DFT results

[HSE06 on r2SCAN geometries] amorphous InGaZnO4, In atom (bonded to 6 O; 3.88 Å from the defect) at an O vacancy holding one H (charge +1; as H on metal; the missing O was bonded to 2 In and 1 Zn; nearest metals In at 2.0 Å, In at 2.2 Å, Zn at 2.6 Å, Ga at 3.4 Å and Ga at 3.6 Å) (remark: such values missed their lab check, which had only other elements; a learned potential made the glass; includes a lasting rearrangement of the glass): C_Q(¹¹⁵In) = -233 MHz